Simulation summary

Q: What does MACE-MPA-0 (machine-learned potential) give for UAu2Si2 (I4/mmm)?
A: The ΔHf is -0.23 eV per atom.

Q: What does TM give for SrCu₂GeS₄ (I4̄2m, No. 121)?
A: The ΔHf is -0.80 eV per atom.

Task: estimate the PET-OMat-S+D3(BJ) (machine-learned potential) result for ordered MgSb₀.₅As₁.₅ (Cmc2₁, No. 36).
Answer: ΔHf -0.15 eV per atom

Q: What does LDA give for MgLuNi4 (F-43m)?
A: The ΔHf is -0.45 eV per atom.